First-principles data

compound, case, functional, remark, "log10 of the reverse rate coefficient in s⁻¹ per surface site at 300 °C, for unit coverages of the reacting species"
surface reaction *HF → *F + *H on the Mo(110) surface already carrying 10.7 fluorine atoms per nm², slab area 1.12 × 10⁻¹⁴ cm² per cell, harmonic transition-state theory on RPBE//rev-vdW-DF2, "the layer rearranges into a higher form than its reference, and a lower one may exist; the layer has a lower arrangement that the search missed", -0.4